Simulation summary

PET-OMat-S (machine-learned potential) gives Au4NBr (P-43m, no. 215) a lowest zone-centre optic mode frequency (negative when imaginary) of 23.89 cm-1.